Q: What does r2SCAN give for a Ti vacancy in a stack of monoclinic HfO2(010) between TiN(001) electrodes with 3.7 more O per nm² (topmost electrode plane facing the oxide at interface 1, 5 N + 1 O ligands, Ns = 9.4×10¹³ cm⁻²) (remark: one site in one model)?
A: The closest O···N contact across the vacant site is 2.90 Å.

Task: estimate the binary-encounter-Bethe (BEB) theory on Hartree-Fock orbitals with an ωB97M-V threshold result for gaseous GaH2(OH2) (name: aquadihydridogallium) (remark: not checked against measurements).
Answer: electron-impact ionization rate constant (Maxwellian EEDF, Te = 2 eV) 7e-16 m³/s, electron-impact ionization rate constant (Maxwellian EEDF, Te = 3 eV) 3.4e-15 m³/s, electron-impact ionization rate constant (Maxwellian EEDF, Te = 5 eV) 1.5e-14 m³/s and electron-impact ionization rate constant (Maxwellian EEDF, Te = 10 eV) 5.7e-14 m³/s

Q: What does RPBE//r²SCAN+rVV10 give for the reaction H* + H* → H2(g) (recombinative desorption) at the two atoms of one dimer (Si-H and Si-H) on otherwise clean Si(001)-2×1 under −3.0% in-plane strain (surface cell area 2.22 nm²) (remark: not checked against measurements)?
A: The E_rxn to fully separated products is 1.59 eV, the ΔEr to the adsorbed product state, prior to desorption is 1.61 eV and the ΔE_des of the gaseous product is -0.03 eV.

Q: What does rev-vdW-DF2//r²SCAN+rVV10 give for the removal of one surface atom as GeO(g) on Si0.5Ge0.5(100)-(2×1) precovered with 1 ML H (one per dimer atom), after adsorptive uptake of 13.1 O/nm² (surface unit cell of 1.23 nm²) (remark: not checked against measurements; a rebuilt layer, which a real surface needn't reach; an upper bound; one random arrangement of the alloy)?
A: The removal energy at the easiest site found, with any ligands taken from the surface is 3.41 eV.